Compound & Space group & Functional & Net magnetic moment [μB/atom] \\
\hline
Cr$_4$Ag$_5$In & P4/mmm & DFT-PBE & 0.0 \\
PtCoPd & P3m1 & TPSS & 0.9 \\